Computed values

ordered PbSe0.5Te0.5 (Pm, #6), +3% biaxial strain in (010), no Poisson relaxation | r2SCAN meta-GGA | hole mass (harmonic mean over directions) 0.227 m_e | mean in-plane stress, positive in tension 1.934 GPa
In2GaAlO6 (R3, #146) | SevenNet-0 (machine-learned potential) | shear modulus (Hill average) 67.84 GPa | Young's modulus (Hill average) 177.8 GPa | elastic constant C11 296.8 GPa | elastic constant C12 140.1 GPa | elastic constant C13 89.19 GPa | elastic constant C33 211.3 GPa
fluorite-type scandium(II) hydride (Fm-3m, #225) | DFT-LDA | density of states within about 0.2 eV of the Fermi level 0.232 states/eV per atom | mean Fermi velocity 5.657 10⁵ m/s
FeMnPdNi (Pmmm, #47) | DFT (PBEsol) (remark: doubtful) | spin polarisation near the Fermi level -41.02 %
MnPtP (P-62m) | DFT (PBE) | magnetic moment 1.05 μB per atom
LiAuTa2O6 (R3, #146), lattice parameters set to LiAgTa2O6 values | DFT (PBE) (remark: doubtful) | hole mass (harmonic mean over directions) 1.576 m_e
HgZnSeTe (R3m, #160), ε_biax = -2% in the (10-10) plane | DFT (PBEsol) | volume 27.8 Å³ per atom
dimagnesium silicide (Mg2Si) (Fm-3m, #225), lattice parameters set to Mg2Ge values | TPSS | lowest optical phonon at the zone centre (negative if imaginary) 252.7 cm⁻¹